Computed values

According to LAK on r²SCAN geometries, an O atom (bonded to 4 Zn; 2.67 Å from the defect) at an O vacancy (charge 0; the missing O was bonded to 1 In and 3 Zn; nearest metals In at 2.1 Å, Zn at 2.2 Å, Zn at 2.5 Å, Zn at 2.7 Å and Zn at 3.1 Å) in amorphous In-Zn oxide (In:Zn = 1:5) (remark: such values missed their lab check; a learned potential made the glass; it may ionize in a larger cell) has a quadrupole coupling C_Q of ¹⁷O of -2.04 MHz.